Simulation summary

r2SCAN+rVV10 run on clean C54-TiSi2(001), surface Ti atom (bonded to 7 Si, and to O and C of the adsorbate; level with the adsorbate-free surface's top heavy atom; one of 2 alike) beside intact adsorbed dicobalt hexacarbonyl tert-butylacetylene, 0.64 nm⁻² coverage (remark: the thin slab distorts; the surface is metastable, as it has a lower form; partly dissociated, with a bond stretched by over 18%) finished: smallest bond length d(Ti–Si) = 2.56 Å, maximum Ti–Si bond length = 2.95 Å, surface–adsorbate Ti–O bond length = 1.95 Å, surface–adsorbate Ti–C bond length = 2.18 Å